First-principles data

Within GGA-PBEsol, Mn substituting for Ni in PdNi2S4 (space group I41/amd) (1 in 8) is found to have a substitution energy of -0.6 eV.